First-principles data

At the MACE-MPA-0+D3(BJ) (machine-learned potential) level, tetragonal AgBeNaSe₄Si (I4̄, tetragonal) (-2.4% uniaxial strain along [110]) shows an energy relative to the unstrained cell of -0.790 meV/atom and a uniaxial stress, positive in tension of 0.132 GPa.
According to DFT-r2SCAN, tetragonal Cu₈Ru (I4/mmm, tetragonal) (at 6 GPa) has a change in volume of -3.099 %.
At the r2SCAN+D3(BJ) level, tetragonal Br₂F₂RbSc (P4/mmm, tetragonal) shows a highest zone-centre vibration of the computed cell of 564.5 cm⁻¹.
At the DFT-PBEsol level, L10 AuCu (-1% uniaxial strain along [110]) shows a density of states within about 0.2 eV of the Fermi level of 0.280 states/eV per atom, a mean Fermi velocity of 9.503 10⁵ m/s, an energy relative to the unstrained cell of 0.259 meV/atom and a uniaxial stress, positive in tension of -0.762 GPa.
According to PET-MAD-S 1.6 (machine-learned potential), monoclinic Cs₂S₄Sn₂Sr (C2/m, monoclinic) has a bulk modulus of 20 GPa.
At the AM05 level, hexagonal AlO₂Pd (P6₃/mmc, hexagonal) shows a volume of 10.3 Å³/atom.
According to DFT-r2SCAN, trigonal BaMg₅P₄ (P3̄m1, trigonal) (+2.25% uniaxial strain along [1-100]) has a volume of 22.4 Å³/atom.
According to DFT-r2SCAN, trigonal Al₂InN₃ (P3m1, trigonal) (-1.5% uniaxial strain along [0001]) has an energy relative to the unstrained cell of 3.246 meV/atom and a uniaxial stress, positive in tension of -5.583 GPa.
At the DFT-HSE06 level, Ge4SSeTe2 (Pm) shows a calculated smallest direct gap of 1.224 eV.
According to PET-OMat-S (machine-learned potential), orthorhombic B₄GaMo (Immm, orthorhombic) has an energy of formation of 0.06 eV/atom.
At the B1WC level, orthorhombic O₄STe (Ima2, orthorhombic) shows a calculated band gap of 4.38 eV.
According to DFT (LDA), Ag5Al (P4/mmm) (+0.75% uniaxial strain along [100]) has a calculated band gap of 0.00 eV.
At the vdW-DF3-opt1 level, hexagonal AsBaCu (P6₃/mmc, hexagonal) shows an energy of formation of -0.80 eV/atom.
According to HSE12s, rhombohedral Au₂BaMg (R3̄m, rhombohedral) has a density of states within about 0.2 eV of the Fermi level of 0.441 states/eV per atom and a mean Fermi velocity of 6.987 10⁵ m/s.
At the WC level, hexagonal Ti₅Zn (P6̄m2, hexagonal) shows a volume of 16.3 Å³/atom.
At the MACE-MPA-0 (machine-learned potential) level, monoclinic Cd₃CsLiO₄ (Cm, monoclinic) (remark: without LO-TO splitting) shows a top optical phonon of 468 cm-1.